Relaxed structures from a DFT study of Sc on Al's site next to Ti on Al's site in AlN (P63mc)

They can include metastable forms and reference structures, such as a clean host or a free molecule. Learned potentials proposed many of the starting structures, and made any amorphous part.

A periodic cell (Al148N150ScTi, charge +1), relaxed in r2SCAN:
300
Lattice="15.5355 0 0 -7.7677 13.4541 0 0 0 14.9367" pbc="T T T"
Al -0.001 1.794 0.001
Al 3.104 1.794 0.001
Al 6.212 1.79 0.002
Al 9.32 1.791 0.001
Al 12.428 1.792 0.002
Al -1.553 4.484 0.002
Al 1.551 4.484 0.001
Al 4.656 4.483 0.003
Al 7.764 4.48 0.021
Al 10.878 4.48 0.013
Al -3.101 7.177 0.012
Al 0 7.177 0.001
Al 3.102 7.177 0.002
Al 6.207 7.176 0.021
Al 9.321 7.176 0.004
Al -4.657 9.872 0.012
Al -1.553 9.868 0.001
Al 1.551 9.868 0.001
Al 4.657 9.868 0.001
Al 7.764 9.873 0.013
Al -6.215 12.56 0.002
Al -3.107 12.558 0.001
Al -0.001 12.556 0.001
Al 3.105 12.557 0.001
Al 6.211 12.559 0.002
N -0.001 1.794 1.9
N 3.105 1.794 1.901
N 6.213 1.792 1.901
N 9.32 1.791 1.9
N 12.427 1.793 1.901
N -1.554 4.484 1.901
N 1.551 4.484 1.901
N 4.656 4.483 1.902
N 7.765 4.485 1.925
N 10.875 4.482 1.912
N -3.106 7.177 1.911
N -0.001 7.177 1.9
N 3.104 7.177 1.901
N 6.212 7.175 1.925
N 9.318 7.175 1.918
N -4.66 9.868 1.911
N -1.553 9.868 1.9
N 1.552 9.867 1.9
N 4.657 9.868 1.9
N 7.765 9.869 1.912
N -6.216 12.559 1.901
N -3.107 12.557 1.9
N -0.001 12.557 1.9
N 3.105 12.557 1.9
N 6.212 12.558 1.901
Al 1.551 0.898 2.489
Al 4.657 0.895 2.487
Al 7.766 0.894 2.488
Al 10.875 0.894 2.488
Al 13.981 0.898 2.488
Al -0.001 3.587 2.489
Al 3.101 3.585 2.489
Al 6.203 3.58 2.486
Al 9.326 3.579 2.487
Al 12.433 3.584 2.489
Al -1.55 6.277 2.489
Al 1.549 6.278 2.487
Al 4.648 6.275 2.486
Al 7.769 6.28 2.499
Al 10.879 6.278 2.49
Al -3.103 8.973 2.49
Al -0.001 8.97 2.488
Al 3.103 8.971 2.488
Al 6.208 8.979 2.487
Al 9.322 8.975 2.49
Al -4.661 11.666 2.489
Al -1.554 11.661 2.488
Al 1.552 11.66 2.489
Al 4.658 11.663 2.488
Al 7.766 11.668 2.489
N 1.551 0.898 4.389
N 4.656 0.896 4.387
N 7.766 0.896 4.389
N 10.875 0.895 4.388
N 13.981 0.898 4.388
N -0.001 3.587 4.389
N 3.102 3.586 4.39
N 6.203 3.581 4.387
N 9.325 3.579 4.387
N 12.432 3.585 4.388
N -1.55 6.275 4.386
N 1.55 6.277 4.387
N 4.648 6.274 4.387
N 7.768 6.28 4.44
N 10.877 6.278 4.401
N -3.104 8.972 4.387
N -0.001 8.97 4.389
N 3.104 8.97 4.389
N 6.207 8.978 4.387
N 9.321 8.973 4.401
N -4.662 11.666 4.387
N -1.554 11.661 4.389
N 1.552 11.66 4.389
N 4.658 11.662 4.388
N 7.766 11.666 4.388
Al 7.764 4.452 4.93
Al 6.183 7.19 4.93
Al -0.002 1.794 4.978
Al 3.103 1.792 4.977
Al 6.209 1.782 4.974
Al 9.322 1.781 4.976
Al 12.429 1.79 4.976
Al -1.551 4.484 4.977
Al 1.549 4.484 4.977
Al 4.65 4.48 4.974
Al 10.881 4.474 4.968
Al -3.092 7.181 4.968
Al 0 7.177 4.975
Al 3.093 7.178 4.974
Al 9.341 7.188 4.963
Al -4.649 9.878 4.968
Al -1.551 9.869 4.979
Al 1.55 9.868 4.978
Al 4.649 9.875 4.976
Al 7.76 9.879 4.968
Al -6.215 12.561 4.977
Al -3.107 12.558 4.975
Al -0.001 12.554 4.978
Al 3.104 12.557 4.977
Al 6.21 12.561 4.976
N -0.002 1.794 6.878
N 3.106 1.792 6.878
N 6.209 1.778 6.874
N 9.322 1.78 6.878
N 12.427 1.788 6.876
N 7.76 4.419 6.852
N -1.554 4.485 6.879
N 1.551 4.486 6.878
N 4.656 4.483 6.879
N 10.876 4.469 6.866
N -3.084 7.184 6.864
N 0.002 7.179 6.874
N 3.09 7.18 6.874
N 6.153 7.203 6.852
N 9.357 7.197 6.925
N -4.643 9.883 6.864
N -1.551 9.869 6.879
N 1.55 9.868 6.878
N 4.648 9.875 6.878
N 7.754 9.877 6.866
N -6.215 12.558 6.879
N -3.104 12.558 6.874
N -0.001 12.555 6.878
N 3.103 12.556 6.877
N 6.208 12.56 6.876
Ti 7.727 6.256 7.381
Al 1.55 0.899 7.469
Al 4.653 0.889 7.469
Al 7.765 0.887 7.47
Al 10.879 0.888 7.469
Al 13.981 0.898 7.468
Al 6.175 3.547 7.475
Al -0.001 3.585 7.469
Al 3.094 3.581 7.47
Al 9.35 3.554 7.472
Al 12.44 3.575 7.468
Al 10.949 6.248 7.453
Al -1.538 6.278 7.469
Al 1.542 6.278 7.469
Al 4.605 6.267 7.475
Al -3.1 8.975 7.466
Al 0 8.971 7.468
Al 3.097 8.974 7.469
Al 6.198 9.013 7.471
Al 9.331 9.05 7.453
Al -4.654 11.675 7.469
Al -1.553 11.661 7.469
Al 1.551 11.66 7.468
Al 4.654 11.669 7.469
Al 7.761 11.678 7.468
N 7.614 6.191 9.276
N 11.009 6.204 9.324
N 9.323 9.124 9.324
N 1.551 0.902 9.368
N 4.657 0.897 9.368
N 7.766 0.896 9.37
N 10.874 0.895 9.37
N 13.981 0.898 9.367
N 0.002 3.585 9.368
N 3.101 3.585 9.368
N 6.19 3.559 9.366
N 9.321 3.59 9.367
N 12.445 3.562 9.367
N -1.522 6.275 9.367
N 1.551 6.277 9.368
N 4.623 6.274 9.366
N -3.109 8.969 9.37
N 0.001 8.97 9.37
N 3.105 8.97 9.37
N 6.215 8.97 9.367
N -4.649 11.691 9.367
N -1.553 11.662 9.369
N 1.553 11.661 9.368
N 4.658 11.662 9.37
N 7.753 11.689 9.367
Sc 9.33 7.182 9.914
Al -0.002 1.794 9.959
Al 3.103 1.792 9.96
Al 6.205 1.773 9.967
Al 9.322 1.783 9.964
Al 12.433 1.782 9.963
Al 7.737 4.42 9.965
Al -1.546 4.481 9.959
Al 1.549 4.484 9.96
Al 4.645 4.476 9.965
Al 10.908 4.45 9.966
Al -3.057 7.172 9.964
Al 0.011 7.178 9.964
Al 3.084 7.18 9.967
Al 6.142 7.183 9.965
Al -4.64 9.913 9.964
Al -1.55 9.869 9.96
Al 1.551 9.87 9.96
Al 4.651 9.874 9.964
Al 7.754 9.914 9.966
Al -6.215 12.567 9.958
Al -3.1 12.566 9.964
Al 0.001 12.554 9.96
Al 3.103 12.556 9.961
Al 6.205 12.569 9.963
N -0.002 1.794 11.859
N 3.106 1.794 11.859
N 6.213 1.793 11.863
N 9.319 1.797 11.861
N 12.427 1.792 11.862
N -1.555 4.485 11.859
N 1.552 4.485 11.859
N 4.66 4.485 11.861
N 7.764 4.488 11.855
N 10.875 4.484 11.863
N -3.106 7.175 11.863
N 0.002 7.177 11.862
N 3.105 7.176 11.863
N 6.214 7.172 11.855
N -4.662 9.869 11.863
N -1.555 9.867 11.859
N 1.553 9.867 11.859
N 4.661 9.865 11.861
N 7.766 9.869 11.863
N -6.216 12.558 11.859
N -3.106 12.559 11.862
N 0 12.558 11.859
N 3.105 12.557 11.86
N 6.211 12.558 11.862
N 9.318 7.175 11.971
Al 1.551 0.898 12.449
Al -0.001 3.587 12.449
Al 4.657 0.897 12.453
Al 7.767 0.895 12.452
Al 10.874 0.896 12.451
Al 13.982 0.898 12.452
Al 3.102 3.586 12.451
Al 6.208 3.584 12.457
Al 9.322 3.588 12.457
Al 12.432 3.584 12.454
Al -1.549 6.277 12.454
Al 1.551 6.277 12.453
Al 4.653 6.277 12.457
Al 7.754 6.272 12.489
Al 10.889 6.271 12.484
Al -3.107 8.971 12.454
Al 0 8.971 12.45
Al 3.104 8.971 12.452
Al 6.214 8.972 12.456
Al 9.321 8.987 12.484
Al -4.66 11.666 12.454
Al -1.553 11.661 12.45
Al 1.552 11.66 12.45
Al 4.659 11.662 12.451
Al 7.765 11.667 12.454
N 1.552 0.898 14.348
N 7.767 0.897 14.35
N 10.873 0.897 14.349
N 13.981 0.897 14.35
N -0.001 3.588 14.348
N 3.106 3.588 14.349
N -0.001 8.97 14.349
N 3.106 8.97 14.35
N -1.554 11.661 14.349
N 1.552 11.66 14.348
N 4.659 11.66 14.349
N 4.659 0.898 14.35
N 6.214 3.588 14.355
N 9.318 3.591 14.357
N 12.427 3.587 14.352
N -1.553 6.279 14.352
N 1.553 6.278 14.35
N 4.66 6.28 14.355
N 7.756 6.273 14.379
N 10.882 6.274 14.376
N -3.109 8.969 14.354
N 6.214 8.966 14.357
N 9.32 8.98 14.376
N -4.661 11.662 14.352
N 7.765 11.662 14.352

A periodic cell (Al148N150ScTi, net moment 1 μB), relaxed in r2SCAN:
300
Lattice="15.5355 0 0 -7.7677 13.4541 0 0 0 14.9367" pbc="T T T"
Al 0 1.794 0.001
Al 3.105 1.794 0.002
Al 6.212 1.79 0.003
Al 9.32 1.791 0.001
Al 12.428 1.792 0.001
Al -1.553 4.484 0
Al 1.552 4.484 0.002
Al 4.656 4.483 0.004
Al 7.764 4.484 0.013
Al 10.877 4.481 0.006
Al -3.105 7.175 0.004
Al -0.001 7.176 0
Al 3.102 7.177 0.003
Al 6.211 7.174 0.013
Al -4.66 9.869 0.004
Al -1.555 9.866 -0.001
Al 1.551 9.867 0.002
Al 4.657 9.868 0.001
Al 7.765 9.871 0.006
Al -6.215 12.559 0
Al -3.108 12.557 0
Al -0.001 12.555 0.002
Al 3.105 12.557 0.002
Al 6.212 12.558 0.001
N 0 1.795 1.9
N 3.106 1.795 1.901
N 6.214 1.791 1.902
N 9.321 1.79 1.899
N 12.428 1.792 1.9
N -1.552 4.484 1.898
N 1.554 4.484 1.901
N 4.658 4.484 1.902
N 7.767 4.488 1.921
N 10.878 4.481 1.903
N -3.104 7.177 1.902
N 0.001 7.177 1.898
N 3.105 7.178 1.902
N 6.216 7.174 1.921
N 9.317 7.174 1.91
N -4.658 9.869 1.902
N -1.552 9.868 1.898
N 1.552 9.867 1.901
N 4.656 9.869 1.899
N 7.766 9.871 1.903
N -6.215 12.56 1.898
N -3.106 12.558 1.898
N 0 12.556 1.901
N 3.105 12.557 1.9
N 6.213 12.559 1.9
Al 1.553 0.898 2.49
Al 4.659 0.896 2.488
Al 7.768 0.895 2.49
Al 10.876 0.895 2.489
Al 13.982 0.898 2.489
Al 0.001 3.588 2.49
Al 3.105 3.587 2.492
Al 6.208 3.584 2.488
Al 9.326 3.581 2.485
Al 12.433 3.585 2.488
Al -1.55 6.277 2.486
Al 1.552 6.279 2.488
Al 4.654 6.276 2.488
Al 7.771 6.281 2.516
Al 10.878 6.277 2.485
Al -3.104 8.971 2.486
Al -0.001 8.97 2.489
Al 3.105 8.971 2.49
Al 6.211 8.978 2.485
Al 9.321 8.974 2.485
Al -4.661 11.665 2.486
Al -1.554 11.66 2.489
Al 1.553 11.66 2.491
Al 4.659 11.662 2.489
Al 7.767 11.666 2.488
N 1.554 0.9 4.389
N 4.659 0.897 4.386
N 7.769 0.896 4.39
N 10.878 0.895 4.387
N 13.984 0.899 4.388
N 0.003 3.588 4.389
N 3.107 3.589 4.393
N 6.206 3.581 4.385
N 9.331 3.576 4.379
N 12.436 3.584 4.386
N -1.545 6.275 4.382
N 1.552 6.278 4.386
N 4.65 6.276 4.385
N 10.887 6.274 4.385
N -3.102 8.973 4.382
N 0.001 8.97 4.388
N 3.106 8.972 4.39
N 6.208 8.984 4.379
N 9.323 8.983 4.385
N -4.66 11.67 4.382
N -1.553 11.661 4.388
N 1.554 11.661 4.39
N 4.66 11.665 4.387
N 7.768 11.669 4.386
N 7.772 6.282 4.458
Al 0.001 1.795 4.979
Al 3.108 1.794 4.979
Al 6.212 1.786 4.978
Al 9.326 1.785 4.98
Al 12.431 1.792 4.977
Al 7.771 4.446 4.959
Al -1.55 4.484 4.977
Al 1.554 4.486 4.979
Al 4.66 4.485 4.98
Al 10.881 4.476 4.968
Al -3.091 7.179 4.966
Al 0.002 7.176 4.976
Al 3.099 7.178 4.978
Al 6.182 7.198 4.959
Al 9.359 7.198 4.983
Al -4.65 9.88 4.966
Al -1.551 9.868 4.979
Al 1.552 9.868 4.98
Al 4.655 9.876 4.98
Al 7.763 9.877 4.968
Al -6.213 12.561 4.977
Al -3.106 12.56 4.976
Al 0 12.556 4.98
Al 3.107 12.558 4.979
Al 6.213 12.561 4.977
N 0.001 1.795 6.879
N 3.109 1.796 6.88
N 6.207 1.77 6.875
N 9.333 1.767 6.88
N 12.431 1.788 6.876
N 7.784 4.354 6.852
N -1.548 4.484 6.879
N 1.555 4.486 6.88
N 4.667 4.489 6.883
N 10.883 4.467 6.863
N -3.064 7.184 6.858
N 0.006 7.179 6.874
N 3.083 7.182 6.875
N 9.437 7.243 6.883
N 6.109 7.256 6.852
N -4.632 9.901 6.858
N -1.548 9.87 6.878
N 1.55 9.869 6.879
N 4.643 9.891 6.88
N 7.756 9.883 6.863
N -6.213 12.563 6.879
N -3.102 12.561 6.874
N 0 12.553 6.879
N 3.105 12.556 6.879
N 6.21 12.563 6.876
Ti 7.721 6.252 7.352
Al 10.947 6.263 7.441
Al 9.344 9.04 7.441
Al 1.554 0.901 7.47
Al 4.657 0.89 7.471
Al 7.769 0.889 7.47
Al 10.883 0.887 7.472
Al 13.984 0.899 7.469
Al 6.198 3.548 7.478
Al 9.351 3.547 7.478
Al 0.003 3.587 7.47
Al 3.106 3.588 7.472
Al 12.439 3.579 7.468
Al -1.535 6.278 7.469
Al 1.545 6.279 7.471
Al 4.618 6.285 7.478
Al -3.102 8.973 7.46
Al 0 8.97 7.468
Al 3.1 8.975 7.47
Al 6.194 9.016 7.478
Al -4.652 11.678 7.469
Al -1.553 11.661 7.468
Al 1.553 11.66 7.469
Al 4.655 11.673 7.472
Al 7.765 11.675 7.468
N 11.018 6.188 9.315
N 9.314 9.139 9.315
N 1.552 0.902 9.369
N 4.655 0.892 9.371
N 7.766 0.891 9.372
N 10.876 0.892 9.373
N 13.983 0.898 9.369
N 6.183 3.543 9.371
N 0.004 3.585 9.369
N 3.101 3.585 9.37
N 9.321 3.58 9.378
N 12.448 3.557 9.367
N 7.58 6.171 9.368
N -1.522 6.274 9.368
N 1.546 6.277 9.371
N 4.606 6.275 9.371
N -3.112 8.967 9.366
N -0.001 8.97 9.37
N 3.101 8.972 9.372
N 6.207 8.974 9.379
N -4.649 11.691 9.368
N -1.554 11.66 9.37
N 1.552 11.66 9.37
N 4.656 11.664 9.373
N 7.751 11.694 9.367
Sc 9.298 7.163 9.845
Al -0.001 1.794 9.959
Al 3.105 1.793 9.96
Al 6.204 1.77 9.968
Al 9.321 1.784 9.966
Al 12.433 1.781 9.964
Al 7.725 4.43 9.972
Al 10.904 4.447 9.961
Al -1.548 4.48 9.957
Al 1.551 4.484 9.96
Al 4.652 4.48 9.961
Al -3.069 7.165 9.956
Al 0.007 7.177 9.964
Al 3.081 7.18 9.968
Al 6.145 7.166 9.972
Al -4.651 9.906 9.956
Al -1.555 9.866 9.957
Al 1.549 9.869 9.96
Al 4.651 9.872 9.966
Al 7.749 9.911 9.961
Al -6.216 12.565 9.957
Al -3.102 12.563 9.964
Al 0 12.553 9.96
Al 3.103 12.555 9.963
Al 6.205 12.569 9.964
N -0.002 1.793 11.86
N 3.106 1.793 11.861
N 6.211 1.786 11.867
N 9.32 1.789 11.865
N 12.427 1.79 11.863
N -1.554 4.483 11.859
N 1.552 4.485 11.861
N 4.658 4.484 11.864
N 7.761 4.47 11.872
N 10.875 4.479 11.863
N -3.106 7.173 11.859
N -0.001 7.177 11.863
N 3.098 7.177 11.867
N 6.197 7.178 11.872
N 9.315 7.173 11.944
N -4.663 9.869 11.859
N -1.557 9.865 11.858
N 1.55 9.867 11.86
N 4.655 9.868 11.865
N 7.762 9.871 11.863
N -6.216 12.558 11.859
N -3.107 12.557 11.863
N -0.002 12.555 11.86
N 3.104 12.556 11.862
N 6.21 12.559 11.863
Al 1.552 0.897 12.448
Al -0.001 3.587 12.448
Al 3.104 3.586 12.45
Al -1.554 6.277 12.45
Al -3.111 8.968 12.446
Al -0.003 8.97 12.449
Al -4.663 11.662 12.45
Al -1.555 11.658 12.449
Al 4.656 0.894 12.454
Al 7.766 0.893 12.453
Al 10.874 0.894 12.452
Al 13.981 0.897 12.452
Al 6.207 3.58 12.459
Al 9.32 3.584 12.455
Al 12.43 3.584 12.451
Al 1.549 6.277 12.454
Al 4.65 6.277 12.459
Al 7.753 6.271 12.46
Al 10.877 6.274 12.464
Al 3.102 8.971 12.453
Al 6.21 8.97 12.455
Al 9.318 8.974 12.464
Al 1.551 11.659 12.451
Al 4.658 11.661 12.452
Al 7.765 11.664 12.451
N 1.552 0.898 14.348
N 0 3.587 14.348
N 3.105 3.587 14.349
N 12.429 3.585 14.35
N -1.553 6.278 14.349
N -3.109 8.969 14.348
N -0.002 8.97 14.348
N -4.662 11.662 14.349
N -1.554 11.66 14.348
N 1.552 11.66 14.35
N 7.765 11.663 14.35
N 4.658 0.896 14.352
N 7.766 0.895 14.351
N 10.874 0.896 14.35
N 13.982 0.897 14.35
N 6.211 3.585 14.359
N 9.319 3.587 14.357
N 1.551 6.277 14.352
N 4.656 6.278 14.359
N 7.755 6.272 14.364
N 10.88 6.274 14.364
N 3.104 8.97 14.351
N 6.212 8.968 14.357
N 9.319 8.977 14.365
N 4.659 11.661 14.35
Al 9.316 7.173 14.932

A periodic cell (Al148N150ScTi, charge -1, net moment 2 μB), relaxed in r2SCAN:
300
Lattice="15.5355 0 0 -7.7677 13.4541 0 0 0 14.9367" pbc="T T T"
Al -0.007 1.8 0.001
Al 3.091 1.827 0.006
Al 6.221 1.835 0.009
Al 9.319 1.793 0.006
Al 12.425 1.796 0.003
Al -1.558 4.483 0.002
Al 1.543 4.494 0.004
Al 4.658 4.489 0
Al 7.771 4.492 0.005
Al 10.874 4.482 0.003
Al -3.106 7.167 0.001
Al 0.001 7.163 0.004
Al 3.104 7.175 0.001
Al 6.211 7.174 0
Al 9.307 7.156 0.004
Al -1.534 9.837 0.006
Al 1.555 9.863 0
Al 4.657 9.866 0
Al 0.038 12.544 0.009
Al 3.114 12.557 0.005
Al 6.189 12.556 0.004
N -0.021 1.825 1.899
N 3.105 1.804 1.912
N 6.244 1.845 1.908
N 9.326 1.798 1.905
N 12.424 1.798 1.902
N -1.556 4.484 1.902
N 1.549 4.491 1.906
N 4.659 4.491 1.905
N 7.772 4.491 1.905
N 10.875 4.48 1.902
N -3.091 7.143 1.899
N 9.301 7.139 1.902
N 0.002 7.17 1.906
N 3.105 7.175 1.902
N 6.209 7.174 1.902
N -4.674 9.668 1.85
N -1.547 9.862 1.912
N 1.557 9.863 1.905
N 4.656 9.865 1.902
N 7.761 9.863 1.897
N -6.394 12.646 1.85
N 0.058 12.559 1.908
N 3.114 12.56 1.905
N 6.172 12.56 1.902
N -2.896 12.68 2.038
Ti -4.636 11.675 2.192
Al 1.528 0.92 2.492
Al 7.769 0.899 2.493
Al 10.875 0.898 2.492
Al 13.978 0.899 2.487
Al 4.699 0.962 2.537
Al -0.007 3.598 2.495
Al 3.103 3.595 2.496
Al 6.223 3.611 2.501
Al 9.321 3.589 2.492
Al 12.427 3.588 2.491
Al -1.549 6.269 2.495
Al 1.554 6.28 2.495
Al 4.657 6.281 2.492
Al 7.759 6.272 2.498
Al 10.874 6.276 2.487
Al -3.101 8.938 2.492
Al 9.303 8.931 2.496
Al 0.003 8.964 2.496
Al 3.107 8.966 2.492
Al 6.211 8.969 2.488
Al -1.479 11.662 2.537
Al 1.577 11.657 2.501
Al 4.649 11.658 2.498
Al 7.725 11.665 2.496
N 1.551 0.909 4.394
N 4.668 0.94 4.431
N 7.77 0.899 4.4
N 10.876 0.898 4.394
N 13.98 0.899 4.39
N -0.002 3.593 4.396
N 3.105 3.598 4.397
N 6.218 3.602 4.402
N 9.322 3.59 4.394
N 12.428 3.589 4.392
N -1.551 6.276 4.396
N 1.555 6.28 4.395
N 4.659 6.282 4.393
N 7.765 6.28 4.398
N 10.875 6.278 4.39
N -3.099 8.962 4.394
N 0.007 8.964 4.397
N 3.108 8.968 4.393
N 6.212 8.969 4.39
N 9.315 8.963 4.395
N -1.513 11.647 4.431
N -4.65 11.667 4.412
N 1.567 11.658 4.402
N 4.66 11.659 4.398
N 7.759 11.659 4.395
Al -3.106 12.559 4.931
Al -0.001 1.794 4.98
Al 3.104 1.801 4.991
Al 6.222 1.807 4.999
Al 9.323 1.796 4.981
Al 12.429 1.795 4.979
Al -1.555 4.485 4.984
Al 1.552 4.487 4.983
Al 4.66 4.489 4.984
Al 7.771 4.49 4.986
Al 10.875 4.486 4.979
Al -3.108 7.176 4.98
Al 0.001 7.174 4.983
Al 3.107 7.176 4.983
Al 6.213 7.178 4.981
Al 9.322 7.178 4.981
Al -4.657 9.891 4.951
Al -1.55 9.862 4.991
Al 1.556 9.865 4.984
Al 4.661 9.866 4.981
Al 7.769 9.868 4.977
Al -6.192 12.55 4.951
Al 0.014 12.559 4.999
Al 3.112 12.559 4.986
Al 6.216 12.559 4.981
N -0.005 1.797 6.879
N 3.104 1.799 6.892
N 6.221 1.802 6.897
N 9.325 1.797 6.881
N 12.427 1.796 6.879
N -1.556 4.485 6.883
N 1.551 4.487 6.882
N 4.66 4.488 6.883
N 7.77 4.487 6.885
N 10.875 4.484 6.879
N -3.107 7.171 6.879
N 0 7.174 6.882
N 3.106 7.176 6.882
N 6.212 7.176 6.881
N 9.321 7.173 6.88
N -4.661 9.862 6.873
N -1.552 9.862 6.892
N 1.555 9.865 6.883
N 4.659 9.866 6.881
N 7.765 9.866 6.878
N -6.219 12.561 6.873
N -3.096 12.564 6.869
N 0.009 12.561 6.897
N 3.109 12.559 6.885
N 6.211 12.56 6.88
Al -4.653 11.665 7.44
Al 1.55 0.894 7.462
Al 4.662 0.891 7.465
Al 7.772 0.901 7.474
Al 10.875 0.899 7.471
Al 13.98 0.898 7.466
Al -0.001 3.588 7.469
Al 3.106 3.591 7.47
Al 6.214 3.593 7.473
Al 9.322 3.589 7.471
Al 12.427 3.588 7.469
Al -1.555 6.279 7.469
Al 1.553 6.279 7.471
Al 4.66 6.28 7.472
Al 7.767 6.281 7.468
Al 10.874 6.278 7.466
Al -3.112 8.969 7.462
Al 0.001 8.968 7.47
Al 3.107 8.969 7.472
Al 6.214 8.97 7.467
Al 9.324 8.972 7.458
Al -1.559 11.666 7.465
Al 1.557 11.659 7.473
Al 4.661 11.66 7.468
Al 7.771 11.663 7.458
N 1.547 0.899 9.361
N 4.659 0.892 9.377
N 7.771 0.9 9.369
N 10.873 0.898 9.37
N 13.977 0.899 9.365
N -0.002 3.589 9.367
N 3.105 3.594 9.366
N 6.212 3.593 9.37
N 9.321 3.588 9.37
N 12.426 3.587 9.369
N -1.554 6.277 9.367
N 1.553 6.279 9.369
N 4.658 6.279 9.371
N 7.764 6.278 9.366
N 10.873 6.275 9.365
N -3.11 8.964 9.361
N 0.003 8.966 9.366
N 3.106 8.968 9.371
N 6.21 8.968 9.366
N 9.317 8.967 9.36
N -4.66 11.662 9.362
N -1.559 11.663 9.377
N 1.556 11.657 9.37
N 4.658 11.658 9.366
N 7.762 11.659 9.36
Al 3.101 1.796 9.945
Al -4.664 9.865 9.945
Al -1.555 9.861 9.945
Al 7.765 9.866 9.948
Al -6.218 12.557 9.945
Al -0.004 1.794 9.954
Al 6.216 1.796 9.952
Al 9.32 1.794 9.963
Al 12.426 1.794 9.959
Al -1.556 4.484 9.957
Al 1.551 4.485 9.958
Al 4.658 4.485 9.961
Al 7.767 4.485 9.958
Al 10.873 4.485 9.959
Al -3.11 7.174 9.954
Al -0.002 7.175 9.958
Al 3.105 7.175 9.961
Al 6.212 7.176 9.958
Al 9.319 7.174 9.95
Al 1.552 9.865 9.961
Al 4.659 9.866 9.958
Al -3.115 12.554 9.981
Al 0.001 12.559 9.952
Al 3.106 12.557 9.958
Al 6.211 12.558 9.95
N 3.093 1.805 11.836
N 6.222 1.801 11.843
N 9.317 7.164 11.845
N -4.668 9.849 11.842
N -1.552 9.85 11.836
N 7.76 9.863 11.844
N -6.233 12.561 11.842
N 0.009 12.562 11.843
N 6.201 12.561 11.845
N -0.01 1.797 11.851
N 9.32 1.794 11.862
N 12.424 1.795 11.858
N -1.558 4.483 11.855
N 1.548 4.487 11.855
N 4.657 4.485 11.86
N 7.768 4.484 11.854
N 10.872 4.482 11.858
N -3.11 7.167 11.851
N -0.002 7.171 11.855
N 3.104 7.175 11.859
N 6.21 7.174 11.856
N 1.551 9.865 11.86
N 4.656 9.865 11.856
N -3.121 12.55 11.917
N 3.106 12.559 11.854
Al 1.548 0.902 12.434
Al 4.654 0.934 12.436
Al 7.763 0.895 12.45
Al 10.872 0.896 12.45
Al 13.978 0.896 12.446
Al -0.004 3.588 12.446
Al 6.214 3.591 12.449
Al 9.318 3.587 12.45
Al 12.426 3.587 12.448
Al -1.556 6.276 12.446
Al 1.55 6.278 12.449
Al 7.765 6.276 12.445
Al 10.871 6.277 12.446
Al -3.106 8.964 12.434
Al 6.21 8.968 12.447
Al 9.309 8.957 12.436
Al -1.525 11.638 12.436
Al 1.555 11.66 12.449
Al 4.656 11.66 12.445
Al 7.749 11.657 12.436
Al 3.1 3.591 12.451
Al 4.658 6.278 12.45
Al -0.002 8.963 12.451
Al 3.104 8.969 12.45
Al -4.71 11.632 12.46
N 1.545 0.917 14.326
N 13.975 0.898 14.347
N 4.656 1.072 14.299
N -0.007 3.593 14.344
N 3.089 3.619 14.349
N 6.226 3.62 14.345
N 12.426 3.587 14.348
N -1.553 6.271 14.344
N 1.552 6.279 14.348
N 4.656 6.282 14.348
N 7.758 6.272 14.342
N 10.872 6.273 14.347
N 0.017 8.939 14.349
N 9.28 8.919 14.322
N -3.095 8.953 14.326
N 3.107 8.965 14.348
N 6.203 8.964 14.346
N -4.856 11.549 14.34
N -1.405 11.57 14.299
N 1.586 11.655 14.345
N 4.65 11.657 14.342
N 7.703 11.651 14.322
N 7.764 0.896 14.353
N 10.873 0.898 14.35
N 9.32 3.588 14.35
Al -4.693 9.784 14.921
Al 7.762 9.864 14.928
Al -6.303 12.572 14.921
Sc -3.115 12.554 14.927
